DFT results

Q: What does HISS give for Cu2ScInS3Te (P1) (remark: doubtful: the cell and its end members may not have kept one structure)?
A: The ΔE_mix vs. C2 Cu2In2S3Te and C2 Cu2Sc2S3Te is 35.98 meV/atom.